First-principles data

| formula | symmetry | functional | atomic volume [A^3/atom] |
|---|---|---|---|
| ordered Mg0.5Zn0.5O | C2/c | PBEsol | 10.6 |